ordered Ba₂Zn₀.₅Cd₀.₅ (Cmmm), -4.5% biaxial strain in (001), no Poisson relaxation | PET-OMat-S (machine-learned potential) | elastic strain energy 20.70 meV per atom | ⟨σ∥⟩ (tension positive) -1.778 GPa
ZnAs (Pbca), -0.8% uniaxial strain along [010] | PET-MAD-S 1.6 (machine-learned potential) | elastic strain energy 0.479 meV per atom | axial stress under uniaxial loading (tensile positive) -0.952 GPa
ordered ZnS₀.₅Se₀.₅ (P-4m2), (001) in-plane biaxial strain of +2.4% | optB88-vdW | elastic strain energy 5.490 meV per atom | ⟨σ∥⟩ (tension positive) 1.726 GPa
rhombohedral barium bismuthate, (11-20) in-plane biaxial strain of +0.75% | r²SCAN (remark: doubtful: the cells may differ in a second way, such as a distortion that only some of them made, so their differences needn't come from the stated change) | elastic strain energy -0.540 meV per atom
ordered Mg₀.₂₅Zn₀.₇₅S₀.₅Te₀.₅ (C2), uniaxially strained by -1.6% along [100] | r²SCAN | elastic strain energy 1.115 meV per atom | axial stress under uniaxial loading (tensile positive) -0.895 GPa
antiperovskite Sc3InN (Pm-3m), -1% uniaxial strain along [111] | PET-MAD-S 1.6 (machine-learned potential) | elastic strain energy 0.983 meV per atom | axial stress under uniaxial loading (tensile positive) -1.840 GPa
ordered Cu₂Sn₀.₅Ge₀.₅S₃ (Cm), (100) in-plane biaxial strain of +3% | AM05 | elastic strain energy 15.04 meV per atom | ⟨σ∥⟩ (tension positive) 4.067 GPa
ordered Mg₀.₅Zn₀.₅S (P3m1), uniaxially strained by +2% along [1-100] | PET-MAD-S 1.6 (machine-learned potential) | elastic strain energy 1.767 meV per atom | axial stress under uniaxial loading (tensile positive) 1.396 GPa
CuAlS₂ (copper aluminum disulfide) (P6₃/mmc), uniaxially strained by +2.4% along [11-20], zero transverse strain | PBEsol | elastic strain energy 3.389 meV per atom | axial stress under uniaxial loading (tensile positive) 2.568 GPa
MgAlIn₂ (I-4m2), (001) in-plane biaxial strain of +3% | LAK (remark: doubtful) | elastic strain energy 6.783 meV per atom
SrCu₂O₂ (I4₁/amd), uniaxially strained by +1% along [001] | r²SCAN | elastic strain energy 0.611 meV per atom | axial stress under uniaxial loading (tensile positive) 1.332 GPa
ordered In₀.₅Ga₀.₅Sb (P-4m2), shear strain of +1.8% between the [110] and [001] directions | r²SCAN | elastic strain energy 1.061 meV per atom | shear component of the stress tensor 0.595 GPa
orthorhombic mercuric oxide, shear strain of +2.25% between the [100] and [001] directions | vdW-DF-cx (remark: doubtful: it relaxed to a cell whose proportions differ from the given one's by over 8%) | elastic strain energy 0.553 meV per atom | shear component of the stress tensor 0.537 GPa
Zr₃SSe₅ (P3m1), (0001) in-plane biaxial strain of +1% | PET-OMat-S+D3(BJ) (machine-learned potential) | elastic strain energy 1.915 meV per atom | ⟨σ∥⟩ (tension positive) 1.244 GPa
weberite-type La3TaO7 (Cmcm), -2% uniaxial strain along [010] | PET-MAD-S 1.6+D3(BJ) (machine-learned potential) | elastic strain energy 2.394 meV per atom | axial stress under uniaxial loading (tensile positive) -2.615 GPa
3R-tungsten disulfide (R3m), (0001) in-plane biaxial strain of -1.2% | PET-MAD-S 1.6+D3(BJ) (machine-learned potential) | elastic strain energy 5.722 meV per atom | ⟨σ∥⟩ (tension positive) -4.173 GPa